Computed values

soda niter (NNaO3), uniaxial strain ε = +1% along [11-20] by DFT-r2SCAN → lattice parameter a 5.065 angstrom, lattice parameter c 16.19 angstrom, mass density 2.338 g cm⁻³, average distance from each atom to its closest neighbor 1.480 angstrom, distance from sodium to the closest atom in its first coordination shell 2.365 angstrom, d_max from Na to its first coordination shell 2.375 angstrom [experimental value: unstrained NNaO3 (R-3c): density 2.257 g/cm³ (given as specific gravity); unstrained NNaO3 (soda niter (calcite type), R-3c): a = 5.07, c = 16.829 Å (298 K, X-ray diffraction)]
C54 Si2Ti (Fddd, No. 70), +3% [001] uniaxial strain, lateral dimensions fixed by DFT-PBE → DOS within ~0.2 eV of EF 0.398 states/eV per atom, applied uniaxial stress (σ > 0 for tension) 10.67 GPa
Sr2TiPbO6 (Fm-3m) by DFT-r2SCAN → V/N 13.5 Å3/atom
MnO6RuV2 (R3, No. 146) by PET-OMat-S (machine-learned potential) → frequency of the lowest Γ-point optical mode (negative values denote imaginary frequencies) 155.3 cm^-1